Relaxed structures from a DFT study of interstitial O near the interface of Si2N2O on Si(001)

They can include metastable forms and reference structures, such as a clean host or a free molecule. Learned potentials proposed many of the starting structures, and made any amorphous part.

A periodic cell (H8N50O26Si161), relaxed in r2SCAN:
245
Lattice="11.5491 0 0 0 11.5491 0 -0.0578 0.2343 28.0609" pbc="T T T"
O 7.399 7.478 0.101
N 11.347 0.223 0.176
N 3.574 3.299 0.512
Si 9.461 3.879 0.72
Si 6.553 11.494 0.674
Si 5.922 7.667 0.836
Si 1.395 0.311 0.933
Si 1.409 7.815 0.938
Si 9.712 0.09 0.984
Si 5.18 3.705 0.999
Si 10.515 7.807 0.998
Si 2.15 3.966 1.334
Si 9.647 5.861 2.065
Si 5.984 9.656 2.103
Si 1.906 9.816 2.11
Si 5.859 1.794 2.151
Si 5.62 5.751 2.185
Si 9.517 2.044 2.264
Si 9.774 9.67 2.257
Si 1.97 6.007 2.395
Si 1.702 2.018 2.506
Si 7.675 5.829 3.444
Si 3.927 9.76 3.403
Si 3.853 1.885 3.528
Si 7.65 1.966 3.637
Si 11.497 5.781 3.593
Si 7.805 9.619 3.577
Si 0.089 9.753 3.65
Si 3.871 5.946 3.711
Si 11.35 2.034 3.766
Si 3.858 3.882 4.869
Si 7.687 3.945 4.894
Si 7.704 7.706 4.92
Si -0.006 7.762 4.928
Si 3.897 7.904 4.939
Si 3.863 11.578 4.926
Si 7.719 11.563 4.942
Si 11.51 0.075 5.042
Si 11.491 3.953 5.047
Si 1.938 0.069 6.305
Si 1.945 3.894 6.263
Si 5.762 3.938 6.251
Si 9.556 3.943 6.334
Si 9.618 7.749 6.308
Si 1.94 7.785 6.274
Si 5.796 7.806 6.315
Si 5.783 11.598 6.288
Si 9.589 11.589 6.366
Si 1.935 2 7.649
Si 5.777 2.013 7.613
Si 1.951 5.824 7.607
Si 5.749 5.839 7.639
Si 9.59 2.004 7.667
Si 9.597 5.839 7.692
Si 1.908 9.695 7.66
Si 5.783 9.717 7.686
Si 9.59 9.668 7.7
Si -0.009 2.003 8.99
Si 3.858 2.026 8.989
Si 7.669 2.014 9.013
Si 0.022 5.798 8.976
Si 3.832 5.815 9.009
Si 7.661 5.831 9.026
Si -0.007 9.687 9.025
Si 3.839 9.712 9.022
Si 7.674 9.719 9.067
Si 0.012 7.716 10.316
Si 3.83 7.75 10.326
Si -0.011 0.096 10.355
Si 3.844 0.128 10.358
Si 7.671 0.126 10.401
Si 0.002 3.899 10.392
Si 3.825 3.905 10.412
Si 7.67 3.904 10.412
Si 7.653 7.759 10.353
Si 9.618 7.724 11.625
Si 9.62 0.111 11.718
Si 1.918 0.165 11.71
Si 5.73 7.72 11.693
Si 1.921 7.756 11.683
Si 5.738 0.133 11.758
Si 1.899 3.899 11.806
Si 5.741 3.881 11.784
Si 9.619 3.893 11.757
Si 1.905 9.741 12.935
Si 9.622 9.655 12.925
Si 9.573 5.86 13.046
Si 5.706 9.676 12.956
Si 5.755 5.816 13.101
Si 1.919 5.873 13.102
Si 1.89 1.996 13.247
Si 5.728 2.011 13.243
Si 9.659 1.983 13.17
Si 7.667 9.535 14.185
Si 3.786 9.698 14.298
Si -0.008 9.833 14.252
Si 11.487 6.003 14.371
Si 7.737 1.935 14.52
Si 3.855 5.811 14.48
Si 7.68 5.768 14.461
Si 3.792 1.985 14.683
Si 11.517 2.043 14.678
Si -0.033 8.012 15.643
Si 7.656 11.357 15.573
Si 7.591 7.743 15.715
Si 3.786 7.814 15.685
Si -0.012 4.2 15.823
Si 7.821 3.882 15.901
Si 3.804 11.434 15.867
Si 11.427 11.492 15.917
Si 3.808 4.013 16.039
Si 9.543 8.221 16.89
Si 5.839 10.673 16.865
Si 1.86 7.896 17.029
Si 5.646 8.165 17.049
Si 5.875 3.667 17.196
Si 1.832 11.088 17.193
Si 9.352 11.106 17.151
Si 9.738 4.413 17.319
Si 1.807 4.67 17.256
O 9.255 0.997 17.979
N 1.711 6.336 17.954
N 1.903 9.456 17.959
N 9.082 9.582 18.044
N 6.027 2.171 18.219
H 10.078 3.347 18.288
O 1.51 3.507 18.394
Si 9.766 6.583 18.442
O 5.313 7.26 18.423
N 1.944 0.646 18.523
N 6.265 4.676 18.611
Si 6.12 0.473 18.691
N 8.257 7.141 19.087
Si 1.704 2.183 19.295
Si 5.5 5.978 19.428
Si 8.796 1.425 19.462
Si 6.572 3.229 19.47
Si 8.281 8.839 19.474
Si 1.143 6.613 19.592
N 11.036 7.077 19.589
N 4.825 11.194 19.573
Si 3.299 0.355 19.672
Si 1.647 9.493 19.669
N 7.453 0.438 19.85
N 3.329 2.063 19.917
N 8.165 2.974 19.921
H 7.926 6.659 19.918
O 6.791 9.363 19.94
N 4.121 5.146 20.041
O 0.068 9.68 20.02
N 2.109 7.946 20.308
O 10.048 1.116 20.441
Si 4.071 3.413 20.647
N 1.383 5.341 20.633
N 2.483 10.689 20.604
N 0.716 2.469 20.745
Si 10.846 8.408 20.696
Si 5.475 10.002 20.736
O 5.655 3.074 20.82
O 6.264 6.491 20.833
N 9.224 8.783 20.931
Si 2.983 5.488 21.261
N 4.694 8.593 21.449
Si 10.785 2.073 21.528
Si 1.288 3.886 21.499
Si 7.446 0.307 21.573
Si 8.319 3.225 21.637
O 9.918 3.463 21.685
N 2.969 3.864 21.848
Si 3.034 8.149 21.807
N 5.965 11.136 21.974
H 7.587 4.404 22.084
Si 5.891 7.46 22.117
O -0.019 8.172 22.156
Si 2.372 10.845 22.28
N 8.675 10.965 22.329
N 7.956 1.744 22.473
N 3.004 6.596 22.54
Si 8.681 9.28 22.476
O 3.558 0.222 22.802
O 0.399 4.149 22.818
N 7.164 8.468 22.75
N 2.494 9.301 22.947
O 1.076 11.58 22.852
Si 5.106 0.345 23.222
N 10.69 1.477 23.189
Si 9.09 0.719 23.387
N 5.105 2.06 23.373
H 5.969 2.583 23.422
N 5.357 6.425 23.49
Si 11.093 8.017 23.715
H 6.806 8.784 23.653
N 10.478 6.442 23.814
Si 0.745 1.217 23.911
O 7.938 6.017 23.896
N 9.746 9.104 23.896
N 2.043 2.376 24.04
Si 11.188 4.927 23.979
Si 3.747 6.021 24.039
Si 3.815 2.647 24.294
N 3.559 4.353 24.491
Si 6.511 5.964 24.624
Si 2.125 9.363 24.615
Si 9.235 5.913 24.826
N 0.856 8.17 24.839
N 5.427 11.378 24.808
N 9.883 4.299 24.949
H 1.629 10.665 24.949
N 8.522 11.555 24.893
Si 1.991 3.819 25.022
N 0.954 5.151 25.002
H 5.234 10.429 25.1
O 6.493 4.463 25.236
Si 9.235 10.03 25.262
O 0.57 0.788 25.467
N 3.202 6.81 25.487
O 3.465 9.343 25.621
O 6.472 7.101 25.795
N 4.092 2.068 25.979
Si 1.515 7.048 25.98
Si 5.411 0.988 26.067
N 6.865 1.954 26.133
O 8.121 9.182 26.106
O 8.977 6.685 26.23
N 9.79 1.726 26.315
O 10.448 10.498 26.253
Si 8.256 0.972 26.356
Si 9.798 3.423 26.427
N 0.633 5.677 26.357
Si 10.987 0.485 26.551
N 1.721 3.283 26.605
Si 6.878 3.621 26.589
Si 7.749 7.695 26.602
Si 3.575 8.061 26.636
Si 3.019 2.411 27.287
N 8.39 3.912 27.313
N 2.031 7.901 27.411
Si 0.797 4.385 27.543
O 5.449 11.68 27.466
O 5.808 4.192 27.62
H 10.063 8.207 27.647
O 4.779 8.144 27.682
N 10.778 3.858 27.764
O 2.476 0.969 27.874
N 8.15 0.282 27.998

A periodic cell (H8N50O26Si161), relaxed in r2SCAN:
245
Lattice="11.5491 0 0 0 11.5491 0 -0.0578 0.2343 28.0609" pbc="T T T"
O 7.342 7.526 0.142
N 11.317 0.228 0.178
N 3.501 3.327 0.378
Si 9.465 3.891 0.727
Si 6.521 11.488 0.676
Si 1.371 0.328 0.904
Si 5.869 7.651 0.888
Si 1.378 7.773 0.911
Si 9.687 0.091 0.991
Si 5.094 3.695 0.962
Si 10.483 7.799 0.986
Si 2.078 4.011 1.177
Si 5.801 1.801 2.128
Si 9.614 5.864 2.074
Si 5.944 9.658 2.116
Si 1.89 9.808 2.053
Si 5.573 5.72 2.2
Si 9.749 9.663 2.248
Si 9.503 2.05 2.262
Si 1.664 2.074 2.431
Si 1.923 5.984 2.374
Si 7.639 5.816 3.448
Si 3.886 9.763 3.394
Si 3.797 1.908 3.503
Si 7.612 1.978 3.609
Si 11.465 5.774 3.595
Si 7.78 9.615 3.572
Si 0.08 9.745 3.62
Si 11.344 2.039 3.748
Si 3.819 5.932 3.707
Si 3.82 0.043 4.903
Si 3.827 3.879 4.876
Si 7.665 3.937 4.898
Si 7.676 7.702 4.916
Si 11.526 7.762 4.918
Si 3.86 7.9 4.926
Si 7.693 11.572 4.922
Si 11.501 0.072 5.017
Si 11.47 3.947 5.048
Si 1.915 0.07 6.303
Si 5.753 0.055 6.265
Si 1.921 3.892 6.272
Si 5.739 3.936 6.252
Si 9.536 3.935 6.337
Si 9.599 7.747 6.299
Si 1.916 7.784 6.275
Si 5.765 7.802 6.305
Si 9.573 11.592 6.342
Si 5.76 2.008 7.61
Si 1.936 5.825 7.612
Si 5.732 5.839 7.638
Si 1.918 1.996 7.654
Si 9.578 1.995 7.667
Si 9.583 5.838 7.69
Si 1.893 9.696 7.66
Si 5.76 9.72 7.67
Si 9.574 9.672 7.689
Si 3.846 2.02 8.993
Si 7.655 2.005 9.014
Si 11.527 1.999 8.997
Si 0.009 5.798 8.98
Si 3.82 5.815 9.013
Si 7.647 5.831 9.026
Si 3.826 9.712 9.022
Si 11.527 9.688 9.023
Si 7.656 9.718 9.057
Si 0.006 7.718 10.32
Si 3.826 7.751 10.331
Si -0.017 0.092 10.362
Si 3.838 0.124 10.365
Si 7.661 0.117 10.406
Si -0.004 3.898 10.396
Si 3.819 3.902 10.415
Si 7.662 3.9 10.411
Si 7.644 7.761 10.357
Si 9.615 7.725 11.63
Si 9.616 0.104 11.723
Si 1.915 0.163 11.721
Si 5.722 7.721 11.706
Si 1.919 7.755 11.691
Si 5.73 0.125 11.771
Si 1.897 3.897 11.812
Si 5.736 3.879 11.79
Si 9.613 3.891 11.758
Si 1.91 9.739 12.948
Si 9.628 9.652 12.938
Si 9.578 5.858 13.05
Si 5.702 9.671 12.982
Si 5.752 5.813 13.113
Si 1.928 5.87 13.11
Si 9.661 1.98 13.17
Si 1.895 1.996 13.258
Si 5.726 2.008 13.252
Si 7.676 9.538 14.201
Si 3.78 9.693 14.33
Si 0.002 9.82 14.269
Si 11.496 5.988 14.377
Si 7.741 1.937 14.521
Si 3.857 5.8 14.506
Si 7.685 5.777 14.464
Si -0.029 2.039 14.682
Si 3.796 1.987 14.705
Si 7.671 11.366 15.585
Si 7.611 7.746 15.731
Si 3.786 7.803 15.716
Si -0.018 7.99 15.654
Si 0.004 4.189 15.837
Si 7.837 3.888 15.891
Si 3.809 11.439 15.897
Si 11.444 11.492 15.924
Si 3.819 4.005 16.084
Si 9.57 8.212 16.911
Si 5.859 10.693 16.885
Si 1.856 7.861 17.065
Si 5.662 8.176 17.057
Si 5.918 3.681 17.214
Si 1.833 11.094 17.228
Si 9.38 11.116 17.157
Si 9.748 4.419 17.317
Si 1.803 4.639 17.309
O 9.306 1.005 17.992
N 1.683 6.298 18.012
N 1.895 9.442 17.959
N 9.121 9.589 18.046
N 6.109 2.205 18.245
H 10.096 3.341 18.267
O 5.334 7.265 18.425
O 1.49 3.488 18.464
Si 9.775 6.577 18.474
N 1.941 0.642 18.577
N 6.359 4.703 18.608
Si 6.17 0.507 18.706
N 8.268 7.159 19.104
Si 1.744 2.182 19.375
Si 5.524 5.968 19.406
Si 8.87 1.458 19.474
Si 6.681 3.269 19.487
Si 8.322 8.858 19.478
N 4.874 11.217 19.582
Si 3.329 0.328 19.686
Si 1.123 6.555 19.666
N 11.026 7.035 19.66
Si 1.651 9.454 19.664
N 7.505 0.497 19.863
N 3.387 2.039 19.926
N 4.124 5.093 19.92
H 7.925 6.688 19.937
O 6.845 9.409 19.923
N 8.28 3.023 19.954
O 0.082 9.646 20.04
N 2.115 7.911 20.303
O 10.138 1.147 20.436
Si 4.148 3.393 20.615
N 2.526 10.623 20.586
N 1.378 5.287 20.742
Si 10.853 8.393 20.743
Si 5.539 10.032 20.732
O 5.739 3.111 20.821
O 6.242 6.462 20.839
N 0.83 2.447 20.909
N 9.238 8.804 20.946
Si 3.047 5.462 21.182
N 4.76 8.627 21.405
Si 7.49 0.369 21.581
Si 10.862 2.042 21.579
Si 8.47 3.284 21.669
Si 1.398 3.859 21.693
Si 3.118 8.146 21.743
O 10.089 3.485 21.766
N 3.097 3.867 21.845
N 6.025 11.165 21.974
H 7.75 4.476 22.097
Si 5.891 7.445 22.122
O -0.037 8.174 22.212
Si 2.415 10.762 22.263
N 8.698 11 22.327
N 3.226 6.599 22.386
N 8.046 1.8 22.482
Si 8.677 9.314 22.48
O 3.596 11.724 22.719
N 7.183 8.452 22.758
O 1.061 11.409 22.816
N 2.591 9.233 22.953
Si 5.12 0.324 23.211
N 10.752 1.421 23.214
Si 9.122 0.725 23.41
N 5.149 2.038 23.372
H 6.023 2.546 23.396
N 0.839 4.272 23.429
O 1.189 5.742 23.525
N 5.368 6.401 23.505
H 6.85 8.712 23.688
Si 11.073 8.115 23.779
Si 0.792 1.042 23.895
O 7.901 5.997 23.936
N 9.738 9.202 23.905
N 2.151 2.118 23.97
Si 3.726 5.986 23.959
N 10.415 6.596 24.054
Si 3.858 2.607 24.29
N 3.451 4.309 24.429
Si 11.359 5.283 24.487
Si 2.217 9.349 24.616
Si 1.886 3.642 24.744
Si 6.475 5.953 24.667
N 5.389 11.357 24.809
Si 9.16 5.914 24.903
N 0.872 8.251 24.87
H 1.858 10.711 24.887
N 8.493 11.579 24.905
N 9.94 4.378 25.046
H 5.201 10.408 25.108
O 6.458 4.445 25.262
Si 9.176 10.047 25.285
N 3.193 6.799 25.396
O 0.548 0.664 25.455
O 3.485 9.301 25.707
O 6.389 7.098 25.832
Si 1.512 7.006 25.902
N 4.099 2.072 25.964
N 0.637 5.576 26.012
Si 5.395 0.967 26.07
O 8.057 9.161 26.084
N 6.838 1.947 26.152
N 9.785 1.733 26.317
O 8.843 6.625 26.334
O 10.362 10.49 26.316
Si 8.242 0.986 26.374
N 1.604 3.237 26.388
Si 9.777 3.43 26.45
Si 10.957 0.467 26.555
Si 6.854 3.608 26.617
Si 7.665 7.698 26.641
Si 3.567 7.96 26.638
Si 2.936 2.427 27.171
Si 0.769 4.422 27.326
N 8.365 3.868 27.351
N 2.015 7.711 27.4
O 5.423 11.654 27.463
O 5.797 4.224 27.635
H 10.023 8.179 27.634
N 10.775 3.932 27.745
O 4.715 8.053 27.739
O 2.403 1.004 27.804
N 8.124 0.289 28.009

A periodic cell (H8N50O26Si161, charge +1, net moment 1 μB), relaxed in r2SCAN:
245
Lattice="11.5491 0 0 0 11.5491 0 -0.0578 0.2343 28.0609" pbc="T T T"
O 7.4 7.479 0.101
N 11.347 0.225 0.178
N 3.572 3.3 0.516
Si 9.46 3.881 0.716
Si 6.556 11.495 0.67
Si 5.924 7.667 0.831
Si 1.395 0.313 0.931
Si 1.411 7.816 0.934
Si 9.713 0.092 0.981
Si 5.178 3.703 1.001
Si 10.514 7.809 0.999
Si 2.149 3.968 1.332
Si 9.649 5.862 2.069
Si 5.984 9.656 2.106
Si 1.908 9.816 2.114
Si 5.857 1.793 2.16
Si 5.624 5.752 2.189
Si 9.518 2.048 2.267
Si 9.776 9.67 2.26
Si 1.972 6.009 2.397
Si 1.706 2.02 2.511
Si 7.678 5.829 3.445
Si 3.929 9.761 3.403
Si 3.853 1.881 3.534
Si 7.652 1.965 3.639
Si 11.498 5.783 3.594
Si 7.805 9.621 3.576
Si 3.874 5.945 3.711
Si 0.091 9.754 3.651
Si 11.352 2.033 3.768
Si 3.857 3.882 4.876
Si 7.687 3.946 4.899
Si 7.706 7.707 4.922
Si -0.004 7.763 4.932
Si 3.897 7.904 4.941
Si 3.866 11.575 4.934
Si 7.72 11.562 4.948
Si 11.513 0.076 5.048
Si 11.493 3.956 5.051
Si 1.941 0.068 6.309
Si 1.947 3.893 6.268
Si 5.764 3.936 6.255
Si 9.557 3.94 6.336
Si 1.942 7.785 6.276
Si 5.798 7.806 6.314
Si 9.619 7.751 6.308
Si 5.785 11.599 6.292
Si 9.59 11.589 6.368
Si 5.777 2.012 7.618
Si 1.95 5.826 7.611
Si 5.75 5.841 7.641
Si 1.935 1.998 7.654
Si 9.592 2.003 7.671
Si 9.598 5.841 7.692
Si 1.911 9.694 7.663
Si 5.784 9.716 7.688
Si 9.592 9.669 7.703
Si -0.008 2.003 8.993
Si 3.86 2.025 8.993
Si 7.671 2.014 9.016
Si 0.022 5.796 8.977
Si 3.834 5.814 9.01
Si 7.662 5.828 9.026
Si -0.006 9.687 9.026
Si 3.842 9.712 9.022
Si 7.677 9.719 9.067
Si 0.011 7.717 10.314
Si 3.831 7.751 10.326
Si -0.01 0.095 10.355
Si 3.844 0.125 10.359
Si 7.672 0.123 10.401
Si 0.001 3.899 10.391
Si 3.824 3.904 10.412
Si 7.67 3.905 10.413
Si 7.655 7.76 10.351
Si 9.62 7.722 11.625
Si 9.622 0.11 11.719
Si 1.919 0.167 11.709
Si 5.732 7.718 11.693
Si 1.921 7.756 11.68
Si 5.739 0.132 11.759
Si 1.898 3.899 11.804
Si 5.741 3.881 11.784
Si 9.621 3.892 11.756
Si 1.904 9.741 12.929
Si 9.621 9.653 12.923
Si 9.572 5.858 13.045
Si 5.707 9.675 12.955
Si 5.757 5.815 13.099
Si 1.919 5.873 13.097
Si 1.889 1.997 13.244
Si 5.726 2.009 13.241
Si 9.658 1.983 13.168
Si 7.67 9.53 14.188
Si 3.782 9.697 14.297
Si -0.005 9.834 14.251
Si 11.488 6.003 14.37
Si 7.736 1.934 14.52
Si 3.853 5.811 14.478
Si 7.681 5.764 14.462
Si 3.79 1.987 14.682
Si 11.518 2.045 14.677
Si 11.511 8.012 15.64
Si 7.65 11.357 15.569
Si 7.588 7.739 15.717
Si 3.784 7.814 15.682
Si -0.015 4.2 15.82
Si 7.818 3.88 15.901
Si 3.803 11.435 15.862
Si 11.424 11.495 15.912
Si 3.807 4.013 16.036
Si 9.542 8.221 16.891
Si 5.836 10.672 16.866
Si 1.858 7.896 17.031
Si 5.641 8.163 17.051
Si 5.872 3.665 17.199
Si 1.828 11.088 17.196
Si 9.35 11.105 17.154
Si 9.736 4.413 17.32
Si 1.805 4.672 17.258
O 9.251 0.997 17.975
N 1.708 6.338 17.952
N 1.898 9.456 17.955
N 9.08 9.581 18.039
N 6.027 2.171 18.216
H 10.083 3.345 18.284
O 1.51 3.505 18.389
Si 9.766 6.583 18.445
O 5.311 7.257 18.419
N 1.942 0.646 18.52
N 6.264 4.676 18.608
Si 6.12 0.474 18.694
N 8.255 7.142 19.082
Si 1.703 2.184 19.295
Si 5.498 5.976 19.429
Si 8.796 1.425 19.462
Si 6.574 3.229 19.47
Si 8.279 8.838 19.477
Si 1.142 6.614 19.596
N 11.036 7.076 19.588
N 4.824 11.192 19.569
Si 3.298 0.355 19.673
Si 1.645 9.494 19.67
N 7.452 0.438 19.848
N 3.329 2.063 19.913
N 8.167 2.975 19.918
H 7.921 6.659 19.912
O 6.788 9.363 19.933
N 4.12 5.145 20.039
O 0.065 9.679 20.014
N 2.108 7.947 20.306
O 10.05 1.115 20.437
Si 4.071 3.412 20.646
N 1.385 5.34 20.632
N 2.481 10.69 20.602
N 0.717 2.468 20.743
Si 10.845 8.409 20.696
Si 5.474 10 20.735
O 5.655 3.072 20.817
O 6.265 6.492 20.83
N 9.222 8.783 20.93
Si 2.984 5.486 21.261
N 4.694 8.591 21.446
Si 10.786 2.072 21.527
Si 1.288 3.884 21.5
Si 7.446 0.307 21.573
Si 8.32 3.226 21.635
O 9.92 3.463 21.682
N 2.97 3.862 21.848
Si 3.034 8.149 21.808
N 5.964 11.135 21.971
H 7.588 4.404 22.082
Si 5.891 7.459 22.116
O -0.019 8.174 22.155
Si 2.372 10.845 22.28
N 8.675 10.964 22.328
N 7.957 1.744 22.47
N 3.003 6.596 22.54
Si 8.68 9.28 22.477
N 7.162 8.469 22.748
O 3.558 0.225 22.798
O 0.4 4.149 22.819
N 2.495 9.302 22.946
O 1.076 11.58 22.852
Si 5.106 0.346 23.221
N 10.69 1.477 23.188
Si 9.091 0.72 23.385
N 5.106 2.06 23.373
H 5.97 2.585 23.419
N 5.356 6.425 23.489
H 6.796 8.798 23.643
Si 11.094 8.018 23.715
N 10.479 6.443 23.813
Si 0.746 1.218 23.909
O 7.938 6.018 23.897
N 9.747 9.104 23.897
N 2.043 2.376 24.041
Si 11.188 4.928 23.977
Si 3.747 6.021 24.037
Si 3.815 2.649 24.291
N 3.558 4.353 24.49
Si 6.51 5.966 24.624
Si 2.126 9.365 24.614
Si 9.235 5.915 24.826
N 0.857 8.171 24.838
N 5.426 11.378 24.807
H 1.631 10.667 24.95
N 8.524 11.556 24.893
Si 1.991 3.82 25.02
N 9.883 4.3 24.95
N 0.954 5.153 25.003
H 5.234 10.429 25.099
O 6.491 4.466 25.241
Si 9.236 10.031 25.262
O 0.571 0.79 25.467
N 3.202 6.809 25.487
O 3.465 9.343 25.623
O 6.47 7.105 25.795
N 4.093 2.069 25.979
Si 1.514 7.047 25.976
Si 5.411 0.989 26.064
N 6.866 1.955 26.135
O 8.123 9.186 26.11
O 8.978 6.687 26.23
N 9.791 1.727 26.32
O 10.447 10.499 26.258
Si 8.258 0.973 26.352
Si 9.799 3.425 26.426
N 0.63 5.679 26.358
Si 10.987 0.486 26.548
N 1.722 3.285 26.605
Si 6.878 3.621 26.589
Si 7.749 7.697 26.6
Si 3.575 8.06 26.634
Si 3.02 2.413 27.284
N 8.391 3.914 27.314
N 2.03 7.899 27.411
Si 0.797 4.386 27.541
O 5.45 11.684 27.467
O 5.811 4.186 27.627
H 10.061 8.203 27.648
O 4.776 8.142 27.686
N 10.779 3.857 27.767
O 2.478 0.973 27.88
N 8.152 0.284 28.002

A periodic cell (H8N50O26Si161, charge -1, net moment 1 μB), relaxed in r2SCAN:
245
Lattice="11.5491 0 0 0 11.5491 0 -0.0578 0.2343 28.0609" pbc="T T T"
N 11.364 0.26 0.096
O 7.372 7.503 0.131
N 3.563 3.41 0.503
Si 6.571 11.506 0.683
Si 9.539 3.874 0.766
Si 9.747 0.111 0.937
Si 1.389 0.41 0.868
Si 5.902 7.7 0.854
Si 5.175 3.758 1.011
Si 10.53 7.823 0.995
Si 1.416 7.874 0.963
Si 2.118 4.07 1.281
Si 5.853 1.824 2.135
Si 9.677 5.878 2.075
Si 5.986 9.684 2.121
Si 1.919 9.899 2.079
Si 5.619 5.786 2.209
Si 9.795 9.698 2.234
Si 9.552 2.037 2.278
Si 1.968 6.065 2.416
Si 1.696 2.101 2.459
Si 7.69 5.846 3.441
Si 3.924 9.794 3.402
Si 3.839 1.916 3.503
Si 7.656 1.98 3.617
Si 11.505 5.812 3.615
Si 7.826 9.641 3.567
Si 0.106 9.788 3.632
Si 3.869 5.965 3.728
Si 11.377 2.049 3.77
Si 3.857 0.063 4.916
Si 3.857 3.894 4.87
Si 7.695 3.954 4.885
Si 7.719 7.726 4.912
Si 0.006 7.798 4.928
Si 3.896 7.931 4.94
Si 7.721 11.583 4.933
Si 11.524 0.092 5.042
Si 11.499 3.969 5.051
Si 5.768 3.944 6.244
Si 1.944 0.08 6.311
Si 5.782 0.067 6.276
Si 1.949 3.902 6.271
Si 9.559 3.95 6.331
Si 1.945 7.802 6.281
Si 5.803 7.822 6.305
Si 9.627 7.769 6.305
Si 9.593 0.058 6.355
Si 5.779 2.02 7.612
Si 1.954 5.834 7.609
Si 5.752 5.849 7.627
Si 1.936 2.006 7.657
Si 9.592 2.012 7.668
Si 9.601 5.848 7.683
Si 1.913 9.708 7.668
Si 5.782 9.732 7.676
Si 9.591 9.687 7.694
Si -0.011 2.003 8.996
Si 3.862 2.024 8.994
Si 7.67 2.012 9.015
Si 0.021 5.798 8.974
Si 3.839 5.818 9.005
Si 7.664 5.831 9.015
Si -0.009 9.694 9.025
Si 3.845 9.716 9.023
Si 7.675 9.73 9.057
Si 0.007 7.717 10.309
Si 3.835 7.751 10.324
Si 7.654 7.763 10.333
Si -0.016 0.094 10.364
Si 3.846 0.125 10.366
Si 7.67 0.123 10.407
Si -0.002 3.898 10.394
Si 3.827 3.905 10.412
Si 7.669 3.903 10.408
Si 9.61 7.72 11.613
Si 9.615 0.1 11.732
Si 1.915 0.154 11.716
Si 1.918 7.748 11.672
Si 5.741 7.716 11.682
Si 5.738 0.12 11.769
Si 1.897 3.891 11.804
Si 5.743 3.873 11.785
Si 9.614 3.885 11.759
Si 9.614 9.635 12.932
Si 1.898 9.723 12.935
Si 9.56 5.858 13.036
Si 5.713 9.655 12.964
Si 5.764 5.815 13.089
Si 1.915 5.867 13.092
Si 1.884 1.986 13.248
Si 5.725 1.998 13.248
Si 9.65 1.974 13.181
Si 7.668 9.517 14.209
Si 3.782 9.655 14.291
Si -0.015 9.797 14.257
Si 11.474 5.993 14.351
Si 7.727 1.925 14.537
Si 3.862 5.803 14.455
Si 7.676 5.76 14.467
Si 3.785 1.963 14.683
Si 11.513 2.026 14.683
Si 7.653 11.344 15.594
Si 7.58 7.721 15.742
Si 3.76 7.778 15.701
Si 11.505 7.976 15.659
Si -0.027 4.199 15.804
Si 3.797 11.388 15.845
Si 7.808 3.877 15.915
Si 11.416 11.457 15.913
Si 3.815 4.013 16.006
Si 9.538 8.19 16.919
Si 5.824 10.645 16.866
Si 1.833 7.829 17.073
Si 5.617 8.124 17.074
Si 5.856 3.662 17.21
Si 1.812 4.677 17.209
Si 1.83 11.009 17.162
Si 9.351 11.091 17.178
Si 9.733 4.395 17.322
O 9.288 0.971 18.013
N 1.683 6.28 18.017
N 1.882 9.393 17.964
N 9.075 9.559 18.052
N 6.028 2.162 18.2
H 10.089 3.313 18.263
O 1.573 3.467 18.267
N 1.963 0.593 18.441
O 5.249 7.216 18.437
Si 9.748 6.547 18.478
N 6.2 4.656 18.639
Si 6.102 0.465 18.677
N 8.228 7.124 19.083
Si 1.679 2.141 19.174
Si 8.809 1.416 19.496
Si 6.568 3.204 19.48
Si 5.409 5.938 19.466
Si 8.265 8.821 19.487
N 4.806 11.17 19.545
Si 3.272 0.32 19.629
Si 1.106 6.49 19.692
N 11.005 6.983 19.654
Si 1.614 9.428 19.677
N 7.426 0.443 19.823
N 3.305 2.031 19.84
N 8.169 2.978 19.922
H 7.853 6.636 19.892
O 6.774 9.353 19.937
O 0.035 9.6 20.023
N 4.037 5.096 20.1
N 2.062 7.879 20.34
O 9.991 1.104 20.525
N 0.626 2.413 20.477
Si 4.041 3.349 20.626
N 2.449 10.655 20.564
Si 10.822 8.342 20.737
Si 5.448 9.999 20.73
O 5.625 3.014 20.807
N 1.302 5.216 20.795
O 6.205 6.467 20.84
N 9.204 8.749 20.939
Si 2.919 5.382 21.386
N 4.67 8.594 21.433
Si 7.385 0.312 21.543
Si 1.291 3.623 21.513
Si 10.826 2.045 21.624
Si 8.348 3.208 21.651
O 9.935 3.447 21.757
Si 3.017 8.142 21.809
N 2.974 3.717 21.901
N 5.915 11.137 21.96
H 7.584 4.378 22.079
Si 5.86 7.462 22.114
O 11.486 8.119 22.204
Si 2.357 10.892 22.241
N 8.546 10.926 22.314
N 7.881 1.731 22.456
N 3.051 6.599 22.544
Si 8.638 9.269 22.468
O 3.573 0.266 22.691
N 7.137 8.45 22.741
O 0.516 2.828 22.753
O 1.115 11.727 22.777
N 2.476 9.343 22.93
Si 5.081 0.352 23.223
N 10.522 1.228 23.203
H 6.17 2.462 23.31
Si 8.969 0.647 23.383
N 5.254 2.052 23.443
N 5.372 6.483 23.518
H 6.764 8.786 23.63
Si 0.658 1.41 23.759
Si 11.077 8.091 23.783
N 1.209 4.939 23.921
O 7.959 6.017 23.875
N 9.717 9.162 23.873
Si 3.768 6.085 24.058
N 10.523 6.561 24.127
N 2.374 2.295 24.17
Si 4.092 2.762 24.405
N 3.779 4.425 24.514
Si 6.537 6.016 24.636
Si 2.132 9.452 24.606
Si 2.124 3.944 24.823
Si 11.443 5.307 24.787
N 5.315 11.391 24.834
Si 9.203 5.883 24.868
N 0.865 8.293 24.883
H 1.693 10.796 24.895
N 8.408 11.522 24.927
N 9.996 4.366 25.118
H 5.065 10.46 25.144
O 6.595 4.53 25.309
Si 9.241 10.059 25.256
O 0.596 1.052 25.38
N 3.162 6.837 25.508
O 3.456 9.375 25.635
O 6.458 7.207 25.765
Si 1.47 7.131 26.026
Si 5.429 0.995 26.098
N 4.199 2.18 26.067
O 10.536 10.586 26.114
N 6.873 1.974 26.178
O 8.251 9.162 26.197
N 9.765 1.732 26.296
O 8.842 6.566 26.314
Si 11.033 0.574 26.443
Si 8.248 0.967 26.359
N 0.44 5.867 26.393
Si 9.815 3.411 26.501
N 1.802 3.532 26.461
Si 7.74 7.702 26.635
Si 3.569 8.086 26.643
Si 6.918 3.643 26.652
Si 3.016 2.583 27.239
N 8.419 3.859 27.423
Si 0.795 4.541 27.447
N 2.046 7.937 27.451
O 5.468 11.656 27.476
H 10.087 8.187 27.637
O 5.839 4.253 27.654
O 4.77 8.173 27.695
O 2.419 1.145 27.792
N 10.855 3.823 27.8
N 8.162 0.284 28.01
